DFT results

AgLi2LaP2 in No. 164, ε_[0001] = +3%, uniaxial | GW (G0W0@r2SCAN) | theoretical minimum direct band gap: 0.675 eV
Sc5Co4Pt in No. 123 | HSE | atomic volume: 16.7 Å³/atom
TiNi4 in No. 87 | MACE-MPA-0 (machine-learned potential) | G_Hill: 69.53 GPa | Young's modulus E in the Hill approximation: 183.6 GPa | stiffness matrix element C11: 240.7 GPa | stiffness matrix element C12: 127.6 GPa | stiffness matrix element C13: 138.2 GPa | stiffness matrix element C33: 242.3 GPa
VAu in P4/nmm | LDA | mean density of states in a window of roughly ±0.2 eV centred on E_F: 1.343 states/eV per atom | mean carrier speed at the Fermi energy: 2.068 10⁵ m/s | spin polarisation near the Fermi level: 6.32 % | largest atomic spin magnetic moment: 0.275 Bohr magnetons